compound; space group; method; result
Sr3PdO4; Pbam; r2SCAN; "mass per unit volume 5.44 g/cm^3; signed distance to the hull of all other phases (positive above) 171 meV atom⁻¹; cohesion energy 4.89 eV per atom"
tetragonal cesium cobalt arsenide (CsCo₂As₂); #139; r2SCAN; "mass per unit volume 6.20 g/cm^3; signed distance to the hull of all other phases (positive above) -34 meV atom⁻¹; cohesion energy 3.55 eV per atom; DOS at E_F 0.35 per eV per atom"
HgHf2Zr3Ta2O16; P1; r2SCAN; "mass per unit volume 8.96 g/cm^3; signed distance to the hull of all other phases (positive above) 66 meV atom⁻¹; cohesion energy 7.05 eV per atom"
NaSn2As2; R-3m; r2SCAN+rVV10; "mass per unit volume 5.35 g/cm^3; signed distance to the hull of all other phases (positive above) -24 meV atom⁻¹; cohesion energy 3.16 eV per atom; DOS at E_F 0.30 per eV per atom"